the aqueous reaction H2O2 + SiH(OSiH3)3 → H2O + Si(OH)(OSiH3)3, undissociated molecules at 1 mol/L in pure water, no explicit solvent | ωB97M-V/C-PCM//B3LYP-D4 (remark: checked against only a few measurements) | Gibbs free energy of reaction at 25 °C -440.8 kJ/mol
the aqueous reaction SiCl4 + H2O → HCl + SiCl3(OH), undissociated molecules at 1 mol/L in pure water, no explicit solvent | DLPNO-CCSD(T)/CBS//B3LYP-D4 plus ωB97M-V/SMD solvation (remark: checked against only a few measurements) | Gibbs free energy of reaction at 25 °C -24.7 kJ/mol
aqueous reaction HF + H16Ge10O2 (SMILES [OH][Ge]1([OH])[GeH]2[GeH2][GeH]3[GeH2][GeH]([GeH2]2)[GeH2][GeH]1[GeH2]3) → H17FGe10O2 (SMILES [OH][Ge]([OH])([F])[GeH]1[GeH2][GeH]2[GeH2][GeH2][GeH2][GeH]([GeH2]2)[GeH2]1), undissociated molecules at 1 mol/L in pure water, no explicit solvent | r2SCAN-D4/SMD//B3LYP-D4 (remark: checked against only a few measurements; the continuum hydrates HF too weakly) | Gibbs free energy of reaction at 25 °C -14.6 kJ/mol
aqueous [Al(OH)3(NH2)]⁻ → [AlF(OH)3]⁻ conversion by HF with release of NH3, undissociated molecules at 1 mol/L in pure water, no explicit solvent | LC-ωPBE-D3(BJ)/SMD//B3LYP-D4 (remark: checked against only a few measurements; the continuum hydrates HF too weakly; continuum solvation is poor at so high a charge) | Gibbs free energy of reaction at 25 °C -140.1 kJ/mol